Compound & System & Method & Remark & Result \\
\hline
amorphous mixed oxide of indium, gallium and zinc in the atomic proportions 3:1:1 & O atom (bonded to 3 In and 1 Zn; 3.65 Å from the defect) at an O vacancy holding one H (charge +1; as H on metal; the missing O was bonded to 3 In and 1 Ga; nearest metals Ga at 2.0 Å, In at 2.3 Å, In at 2.4 Å, In at 2.5 Å and In at 2.9 Å) & HSE06 on r2SCAN geometries & such values missed their lab check; a learned potential made the glass & ¹⁷O QCC (C_Q) 2.39 MHz \\
amorphous InGaZnO4 (cooled at 3 K/ps) & O atom (bonded to 2 In and 2 Ga; to 2 In and 1 Ga without the defect; 3.41 Å from the defect) at interstitial H (charge -1; as a hydroxyl; nearest metals Ga at 2.4 Å, In at 2.5 Å, Zn at 2.6 Å, In at 2.6 Å and Ga at 3.5 Å) & r²SCAN & such values missed their lab check; a learned potential made the glass; metals trap two of the electrons, and in HSE06 such forms are almost never as stable as charge +1; includes a lasting rearrangement of the glass & ¹⁷O QCC (C_Q) -1.55 MHz; asymmetry η$_{Q}$ of the quadrupole coupling tensor 0.17 \\
amorphous In-Ga oxide (In:Ga = 1:1) & O atom (bonded to 1 In and 2 Ga; 3.98 Å from the defect) at interstitial H (charge -1; as a hydroxyl; nearest metals In at 2.4 Å, In at 2.5 Å, Ga at 2.8 Å, In at 2.9 Å and In at 3.0 Å) & HSE06 on r2SCAN geometries & such values missed their lab check; a learned potential made the glass; it may ionize in a larger cell; metals trap two of the electrons, and in HSE06 such forms are almost never as stable as charge +1; includes a lasting rearrangement of the glass & ¹⁷O QCC (C_Q) 6.75 MHz \\
amorphous In-Zn oxide (In:Zn = 1:2) & O atom (bonded to 1 In and 2 Zn; to 2 In and 2 Zn without the defect; 3.48 Å from the defect) at interstitial H (charge -1; as a hydroxyl; nearest metals Zn at 2.3 Å, Zn at 2.4 Å, Zn at 2.5 Å, In at 2.8 Å and Zn at 3.0 Å) & HSE06 on r2SCAN geometries & such values missed their lab check; a learned potential made the glass; metals trap two of the electrons, and in HSE06 such forms are almost never as stable as charge +1 & ¹⁷O QCC (C_Q) 3.70 MHz \\
amorphous mixed oxide of indium, gallium and zinc in the atomic proportions 4:2:3 & O atom (bonded to 1 In and 3 Zn; 2.89 Å from the defect) at an O vacancy (charge 0; the missing O was bonded to 3 In and 1 Zn; nearest metals In at 1.8 Å, Zn at 1.8 Å, In at 2.5 Å, In at 3.1 Å and Zn at 3.6 Å) & HSE06 on r2SCAN geometries & such values missed their lab check; a learned potential made the glass; the sign means little, as η is near 1 & ¹⁷O QCC (C_Q) -1.79 MHz \\
amorphous In-Ga-Zn oxide (In:Ga:Zn = 10:1:1) & O atom (bonded to 3 In; 3.71 Å from the defect) at an O vacancy (charge 0; the missing O was bonded to 3 In; nearest metals In at 1.8 Å, In at 1.8 Å, In at 3.0 Å, In at 3.2 Å and In at 3.5 Å) & HSE06 on r2SCAN geometries & such values missed their lab check; a learned potential made the glass & ¹⁷O QCC (C_Q) 4.50 MHz \\
amorphous mixed oxide of indium, gallium and zinc in the atomic proportions 3:1:2 & O atom (bonded to 2 In, 1 Ga and 1 Zn at 1.88 to 2.23 Å), non-defective cell, melt-quench realization 2 & r²SCAN & such values missed their lab check; a learned potential made the glass & ¹⁷O QCC (C_Q) 3.11 MHz; asymmetry η$_{Q}$ of the quadrupole coupling tensor 0.47 \\
amorphous mixed oxide of indium, gallium and zinc in the atomic proportions 1:2:1 & O atom (bonded to 2 Ga and 1 Zn; 3.17 Å from the defect) at an O vacancy (charge +2; the missing O was bonded to 3 Ga; nearest metals Ga at 2.5 Å, Ga at 2.7 Å, Ga at 3.3 Å, Zn at 3.3 Å and Zn at 3.4 Å) & r²SCAN & such values missed their lab check; a learned potential made the glass; includes a lasting rearrangement of the glass & ¹⁷O QCC (C_Q) 4.20 MHz; asymmetry η$_{Q}$ of the quadrupole coupling tensor 0.61 \\
non-crystalline In-Ga oxide of metal composition In:Ga = 2:1 & O atom (bonded to 3 In and 1 Ga; 2.16 Å from the defect) at interstitial H (charge -1; as H on metal; nearest metals In at 1.8 Å, In at 2.2 Å, Ga at 2.3 Å, In at 2.6 Å and Ga at 3.5 Å) & HSE06 on r2SCAN geometries & such values missed their lab check; a learned potential made the glass; usually not the lowest form at this charge & ¹⁷O QCC (C_Q) -2.39 MHz \\
amorphous Ga2O3 & O atom (bonded to 3 Ga; 3.43 Å from the defect) at interstitial H (charge +1; as a hydroxyl; nearest metals Ga at 2.3 Å, Ga at 2.4 Å, Ga at 2.4 Å, Ga at 2.8 Å and Ga at 3.0 Å) & HSE06 on r2SCAN geometries & such values missed their lab check; a learned potential made the glass & ¹⁷O QCC (C_Q) 4.57 MHz \\
non-crystalline Ga-Zn oxide of metal composition Ga:Zn = 1:2 & O atom (bonded to 1 Ga and 3 Zn; 2.72 Å from the defect) at an O vacancy (charge 0; the missing O was bonded to 1 Ga and 3 Zn; nearest metals Zn at 1.5 Å, Ga at 1.7 Å, Zn at 2.0 Å, Zn at 3.1 Å and Zn at 3.2 Å) & HSE06 on r2SCAN geometries & such values missed their lab check; a learned potential made the glass & ¹⁷O QCC (C_Q) -1.66 MHz \\
non-crystalline In-Zn oxide of metal composition In:Zn = 1:3 & O atom (bonded to 3 Zn; to 4 Zn without the defect; 3.09 Å from the defect) at an O vacancy (charge +2; the missing O was bonded to 4 Zn; nearest metals Zn at 2.4 Å, Zn at 2.5 Å, Zn at 2.6 Å, Zn at 2.6 Å and Zn at 3.3 Å) & LAK on r2SCAN geometries & such values missed their lab check; a learned potential made the glass; includes a lasting rearrangement of the glass & ¹⁷O QCC (C_Q) 1.79 MHz \\
non-crystalline In-Zn oxide of metal composition In:Zn = 1:1 & O atom (bonded to 4 Zn at 1.94 to 1.97 Å), non-defective cell, melt-quench realization 1 & LAK on r2SCAN geometries & such values missed their lab check; a learned potential made the glass & ¹⁷O QCC (C_Q) 1.91 MHz \\
amorphous mixed oxide of indium, gallium and zinc in the atomic proportions 2:1:1 & O atom (bonded to 1 Ga and 2 Zn; 2.91 Å from the defect) at an O vacancy holding one H (charge +1; as H on metal; the missing O was bonded to 3 In and 1 Zn; nearest metals Zn at 1.9 Å, In at 2.1 Å, In at 2.5 Å, In at 2.6 Å and Zn at 3.5 Å) & HSE06 on r2SCAN geometries & such values missed their lab check; a learned potential made the glass; the sign means little, as η is near 1 & ¹⁷O QCC (C_Q) -4.73 MHz \\
amorphous mixed oxide of indium, gallium and zinc in the atomic proportions 2:2:1 & O atom (bonded to 2 Ga and 1 Zn; 2.99 Å from the defect) at interstitial H (charge -1; as H on metal; nearest metals In at 1.8 Å, Ga at 1.9 Å, Zn at 3.3 Å, In at 3.4 Å and In at 3.4 Å) & r²SCAN & such values missed their lab check; a learned potential made the glass; usually not the lowest form at this charge; includes a lasting rearrangement of the glass & ¹⁷O QCC (C_Q) 5.30 MHz; asymmetry η$_{Q}$ of the quadrupole coupling tensor 0.58 \\
amorphous mixed oxide of indium, gallium and zinc in the atomic proportions 1:1:4 & O atom (of a hydroxyl; neighbours Zn at 2.04 Å (which has 5 O), Zn at 2.05 Å (4 O), In at 2.14 Å (5 O); H at 0.991 Å; 0.99 Å from the defect) at interstitial H (charge +1; as a hydroxyl; nearest metals In at 2.5 Å, Zn at 2.5 Å, Zn at 2.5 Å, Zn at 2.7 Å and In at 2.8 Å) & LAK on r2SCAN geometries & such values missed their lab check; a learned potential made the glass; includes a lasting rearrangement of the glass; the sign means little, as η is near 1 & ¹⁷O QCC (C_Q) -4.63 MHz; asymmetry η$_{Q}$ of the quadrupole coupling tensor 0.92 \\
amorphous mixed oxide of indium, gallium and zinc in the atomic proportions 1:3:6 & O atom (bonded to 1 In and 2 Ga; 2.81 Å from the defect) at interstitial H (charge -1; as a hydroxyl; nearest metals Zn at 2.4 Å, Zn at 2.4 Å, Zn at 2.6 Å, Ga at 2.7 Å and Ga at 2.8 Å) & HSE06 on r2SCAN geometries & such values missed their lab check; a learned potential made the glass; metals trap two of the electrons, and in HSE06 such forms are almost never as stable as charge +1; includes a lasting rearrangement of the glass & ¹⁷O QCC (C_Q) 5.76 MHz \\
amorphous mixed oxide of indium, gallium and zinc in the atomic proportions 5:1:6 & O atom (bonded to 2 In and 2 Zn at 1.99 to 2.19 Å), non-defective cell, melt-quench realization 4 & HSE06 on r2SCAN geometries & such values missed their lab check; a learned potential made the glass & ¹⁷O QCC (C_Q) 3.08 MHz \\
amorphous mixed oxide of indium, gallium and zinc in the atomic proportions 1:3:2 & O atom (bonded to 1 In and 2 Ga; 3.41 Å from the defect) at an O vacancy (charge 0; the missing O was bonded to 2 In, 1 Ga and 1 Zn; nearest metals In at 1.4 Å, Ga at 1.6 Å, In at 2.5 Å, Zn at 2.6 Å and Ga at 3.7 Å) & r²SCAN & such values missed their lab check; a learned potential made the glass & ¹⁷O QCC (C_Q) 5.10 MHz; asymmetry η$_{Q}$ of the quadrupole coupling tensor 0.69 \\
non-crystalline In-Zn oxide of metal composition In:Zn = 2:1 & O atom (bonded to 3 In; to 4 In without the defect; 3.12 Å from the defect) at an O vacancy holding one H (charge +1; as H on metal; the missing O was bonded to 4 In; nearest metals In at 2.1 Å, In at 2.2 Å, In at 2.6 Å, In at 3.0 Å and In at 3.5 Å) & HSE06 on r2SCAN geometries & such values missed their lab check; a learned potential made the glass; the sign means little, as η is near 1 & ¹⁷O QCC (C_Q) 3.37 MHz \\
amorphous In-Ga-Zn oxide (In:Ga:Zn = 2:3:1) & O atom (bonded to 1 In, 1 Ga and 1 Zn; 3.29 Å from the defect) at interstitial H (charge -1; as H on metal; nearest metals Ga at 1.6 Å, Zn at 1.7 Å, Ga at 2.5 Å, Ga at 3.0 Å and In at 3.0 Å) & r²SCAN & such values missed their lab check; a learned potential made the glass; usually not the lowest form at this charge; includes a lasting rearrangement of the glass & ¹⁷O QCC (C_Q) 5.40 MHz; asymmetry η$_{Q}$ of the quadrupole coupling tensor 0.27 \\
amorphous In-Ga-Zn oxide (In:Ga:Zn = 1:1:2) & O atom (bonded to 4 Zn; 3.32 Å from the defect) at an O vacancy (charge 0; the missing O was bonded to 1 Ga and 3 Zn; nearest metals Ga at 1.4 Å, Zn at 1.7 Å, Zn at 2.0 Å, Zn at 2.2 Å and In at 2.9 Å) & r²SCAN & such values missed their lab check; a learned potential made the glass & ¹⁷O QCC (C_Q) -2.03 MHz; asymmetry η$_{Q}$ of the quadrupole coupling tensor 0.73 \\
amorphous mixed oxide of indium, gallium and zinc in the atomic proportions 2:1:3 & O atom (bonded to 1 In and 3 Zn; 3.30 Å from the defect) at an O vacancy holding two H (charge 0; as two H on metals; the missing O was bonded to 1 In and 2 Zn; nearest metals Zn at 2.2 Å, In at 2.2 Å, Zn at 2.4 Å, In at 2.9 Å and Zn at 3.2 Å) & LAK on r2SCAN geometries & such values missed their lab check; a learned potential made the glass & ¹⁷O QCC (C_Q) 2.96 MHz \\
non-crystalline Ga-Zn oxide of metal composition Ga:Zn = 2:1 & O atom (bonded to 3 Ga at 1.88 to 1.94 Å), non-defective cell, melt-quench realization 2 & r²SCAN & such values missed their lab check; a learned potential made the glass & ¹⁷O QCC (C_Q) 5.99 MHz; asymmetry η$_{Q}$ of the quadrupole coupling tensor 0.33 \\
non-crystalline In-Ga oxide of metal composition In:Ga = 3:1 & O atom (bonded to 4 In; 2.64 Å from the defect) at an O vacancy holding two H (charge +2; as one H on metal and a hydroxyl; the missing O was bonded to 3 In; nearest metals In at 1.8 Å, In at 2.2 Å, In at 2.3 Å, In at 3.7 Å and In at 3.7 Å) & LAK on r2SCAN geometries & such values missed their lab check; a learned potential made the glass & ¹⁷O QCC (C_Q) 2.09 MHz \\
non-crystalline In-Ga oxide of metal composition In:Ga = 1:5 & O atom (bonded to 3 Ga at 1.84 to 1.95 Å) (the lower in coupling of 2 such), non-defective cell, melt-quench realization 2 & r²SCAN & such values missed their lab check; a learned potential made the glass & ¹⁷O QCC (C_Q) 4.84 MHz; asymmetry η$_{Q}$ of the quadrupole coupling tensor 0.59 \\
amorphous form of In$_{2}$O$_{3}$ & O atom (bonded to 3 In; 3.05 Å from the defect) at an O vacancy (charge 0; the missing O was bonded to 4 In; nearest metals In at 1.6 Å, In at 2.1 Å, In at 2.1 Å and In at 2.7 Å) & HSE06 on r2SCAN geometries & such values missed their lab check; a learned potential made the glass; it may ionize in a larger cell & ¹⁷O QCC (C_Q) 5.38 MHz \\
non-crystalline In-Zn oxide of metal composition In:Zn = 5:1 & O atom (bonded to 3 In and 1 Zn; 3.16 Å from the defect) at interstitial H (charge -1; as H on metal; nearest metals In at 1.9 Å, In at 2.3 Å, Zn at 2.6 Å, Zn at 2.9 Å and In at 3.2 Å) & LAK on r2SCAN geometries & such values missed their lab check; a learned potential made the glass; usually not the lowest form at this charge & ¹⁷O QCC (C_Q) 1.42 MHz \\